Task: estimate the scalar-relativistic Hartree-Fock result for an isolated neutral Co–I atom pair (zero of energy at infinitely separated atoms, lowest electronic state obtained) (remark: not checked against measurements).
Answer: pair potential V(r) at r = 1.3 Å 46.85 eV, pair potential V(r) at r = 1.4 Å 30.93 eV, pair potential V(r) at r = 1.5 Å 20.49 eV, pair potential V(r) at r = 1.6 Å 13.51 eV, pair potential V(r) at r = 1.8 Å 5.537 eV and pair potential V(r) at r = 2 Å 1.202 eV

Q: What does PBEsol ΔSCF on HSE06 geometries give for a Si atom (bonded to 1 H at 1.53 Å, 1 O at 1.72 Å and 3 Si at 2.33 to 2.50 Å; bonded to the added H; 0.4 Å into the Si from the interface) at interstitial H (charge -1; 0.5 Å into the amorphous SiO2 from the interface) in a stack of SiO2 on Si(111) (remark: atoms' shifts narrowly missed their lab check; one small model of the interface; the frozen core made Si's shifts 12% too large in test molecules)?
A: The ΔEB(Si 2p) relative to the same atom in the defect-free system is -0.88 eV, the Si 2p chemical shift due to initial-state effects, relative to the same atom in the defect-free system is -0.88 eV and the Si 2p chemical shift due to final-state effects, relative to the same atom in the defect-free system is 0.00 eV.